Simulation summary

Formula & Space group & Method & Reciprocal of the direction-averaged inverse hole effective mass [mₑ] \\
\hline
MgSb$_4$Te$_7$ & P$\bar{3}$m1 & r²SCAN+rVV10 & 0.154 \\